Simulation summary

| Formula | Symmetry | System | Theory | Remark | Volume [Å³ per atom] |
|---|---|---|---|---|---|
| hexagonal Sr2Cu2SiGe | #187 | - | SevenNet-0 (machine-learned potential) | - | 23 |
| tetragonal Pt2AuLi3 | #123 | under 3 GPa pressure | r²SCAN | - | 13 |
| Rb5CuSb2 | R-3m | - | r2SCAN+D3(BJ) | - | 39 |
| TaNi2Cu | I4/mmm | - | GGA-PBEsol | - | 12 |
| triclinic GePb2Si2C4Sn | #1 | +1% [001] uniaxial strain | PET-MAD-S 1.6 (machine-learned potential) | - | 16 |
| cubic IrNi | #221 | - | HSE12 | doubtful: a missing or small moment may come from starting with too little spin, or none | 12 |
| tetragonal Ra2SeF2 | #139 | - | GGA-PBEsol | - | 26 |
| tetragonal ZrAgCu | #107 | - | WC | - | 17 |